Calculated properties

Within DFT-LDA, wurtzite AlN doped with 16.7% Sc on the cation sites, with the dopants aligned in continuous columns along the c axis (homogeneous ferroelectric switching via the layered hexagonal (h-BN-like) state, Al40Sc8N48 supercell, zero external stress) (remark: the same calculation in r2SCAN+rVV10 missed its lab check; real films switch at far lower fields) is found to have an Ec (intrinsic, max. path slope, forward) of 19.4 MV/cm and an intrinsic Ec from the steepest slope of the path (backward) of 19.5 MV/cm.